atomic H adsorbed on Ru(0001) precovered with 5.9 I per nm², 1.02 nm² cell | rev-vdW-DF2 | Bader net charge Q_ads -0.24 e | work function shift upon adsorption 0.03 eV | highest harmonic vibrational frequency of the adsorbate 1240 cm^-1
tBuNH2 adsorbed on bare Mo(110), coverage 0.89 per nm², intact | r2SCAN+rVV10 | sum of the net atomic Bader charges over the adsorbate 0.01 e | Δφ upon adsorption -1.18 eV
N2H4(ads) on Cl-precovered Rh(111) with an Cl areal density of 4.0 × 10^14 cm⁻², A = 1.01 nm² | rev-vdW-DF2 | Bader net charge Q_ads 0.31 e | work function shift upon adsorption -0.98 eV | highest harmonic vibrational frequency of the adsorbate 3378 cm^-1
HfI4 on amorphous SiO2 bearing 2.1 nm⁻² –OSi(CH3)3 and 2.1 nm⁻² OH, coverage 0.69 × 10¹⁴ cm⁻², molecular state | r2SCAN+rVV10 (remark: distant slab atoms move, so it may depend on the cell's size; one small patch, and a learned potential made the glass; the surface is metastable, as it has a lower form) | sum of the net atomic Bader charges over the adsorbate 0.03 e | vacuum level shift ΔE_vac due to adsorption 0.83 eV
RuCp2 adsorbed on Si(111), with one H on each top Si atom, coverage 0.87 × 10¹⁴ cm⁻², molecular state | r2SCAN+rVV10 | sum of the net atomic Bader charges over the adsorbate 0.00 e | vacuum level shift ΔE_vac due to adsorption -0.17 eV